First-principles data

Crystal & Symmetry & Case & Theory & Remark & avg. 1NN shell distance (Al site) [Å] \\
\hline
Al$_4$NP$_2$Sb & Pm & - & DFT (r2SCAN) & - & 2.203 \\
Al$_8$N$_3$As$_4$Sb & P3m1 & at the lattice parameters of Ga$_8$N$_3$As$_4$Sb & DFT (r2SCAN) & doubtful: the result may have an error that comes from the set-up or the analysis & 2.278 \\